DFT results

Task: estimate the PBEsol ΔSCF on r2SCAN+rVV10 geometries result for a surface Hf atom (bonded to 6 O, and to N of the adsorbate; 1.5 Å below the adsorbate-free surface's top heavy atom; one of 2 alike) beside the adsorbed product of the step O-H* + Ta(NtBu)(NEt2)3 → O-Ta(NtBu)(NEt2)2* + HNEt2 on monoclinic HfO2(-111) hydroxylated to 2.3 bridged and 2.3 terminal OH groups/nm² (coverage 0.76 per nm²) (remark: its lab check passed, but had no case like this; the product may have lower forms; less sure for a transition metal in a compound).
Answer: Hf 4f7/2 binding energy shift relative to the substrate peak -0.13 eV